Simulation summary

interstitial H near the interface of orthorhombic Hf0.5Zr0.5O2(100) on amorphous Al2O3, 0.2 Å into the orthorhombic Hf0.5Zr0.5O2 from interface 2, bonded to 1 O at charge +1, bonded to 1 Al at charge -1 / HISS (remark: one site in one model; a metastable level in HSE06; the H stays a proton, with its electrons on the stack's own atoms; the same calculation in HSE06 missed its lab check) / (+1/0) charge transition level above the VBM of orthorhombic Hf0.5Zr0.5O2 5.71 eV
amorphous InGaZnO_x (In/Ga/Zn molar ratio 3/2/1), O atom (bonded to 3 In; 3.80 Å from the defect) at interstitial H (charge -1; as H on metal; nearest metals In at 1.8 Å, Ga at 2.4 Å, Ga at 2.9 Å, In at 2.9 Å and Zn at 3.0 Å) / r²SCAN (remark: such values missed their lab check; a learned potential made the glass; usually not the lowest form at this charge) / ¹⁷O quadrupole coupling constant (C_Q) 5.69 MHz / electric field gradient asymmetry parameter 0.45